Relaxed structures from a DFT study of the gas-phase silylation Al(CH3)3 + Si2Cl6 → Al(SiCl3)(CH3)2 + SiCl3CH3

They can include metastable forms and fragments. Learned potentials proposed many of the starting structures.

The products' complex (1 Al, 3 C, 6 Cl, 9 H and 2 Si atoms, singlet), relaxed in ωB97X-D3(BJ):
21
pbc="F F F"
Al 0.476 -0.781 1.001
C -1.889 1.254 -1.51
H -2.469 1.643 -2.362
H -2.52 1.266 -0.609
H -1.584 0.221 -1.731
C 1.7 -0.626 2.511
H 1.887 -1.622 2.95
H 2.68 -0.218 2.214
H 1.295 0.011 3.316
C -1.451 -1.042 1.192
H -1.976 -1.231 0.243
H -1.627 -1.921 1.837
H -1.936 -0.185 1.689
Cl 0.876 2.233 -2.819
Si -0.415 2.311 -1.274
Cl 0.648 1.708 0.424
Cl -0.909 4.239 -0.893
Si 1.533 -1.599 -1.045
Cl 2.13 -3.562 -0.847
Cl 3.222 -0.536 -1.557
Cl 0.329 -1.561 -2.731
